LaAgPdAu (Pmmm)
functional: TPSS
density of states within about 0.2 eV of the Fermi level: 0.460 states/eV per atom
mean Fermi velocity: 6.000 10⁵ m/s

Fr2AgBiBr2Cl4 (I4/mmm)
functional: r2SCAN
volume: 33.7 Å³/atom

ReMo2S3Se2Te (Cm)
functional: r²SCAN+D3(BJ)
energy of formation: -0.62 eV/atom

Sr2GeSe4 (P21/m), on the lattice of Sr2GeS4
functional: r²SCAN+D3(BJ)
mean electronic relative permittivity: 5.999
long-wavelength refractive index (mean over directions): 2.449